We ran r2SCAN on HSE06 geometries on a complex of a N vacancy and a Sc-on-Al substitution in aluminium nitride (AlN) (charge 0, spin 1/2, about Cs symmetry, nucleus: Al with 4 N at 1.87 to 1.90 Å, 5.35 Å from the atom with the most spin, mean of 2 alike) (remark: the isotropic part lacks core polarization) and found that its ²⁷Al isotropic hyperfine coupling constant is 24.9 MHz and its ²⁷Al dipolar hyperfine coupling b (A$_{∥}$ = a$_{iso}$ + 2b) is 1.71 MHz.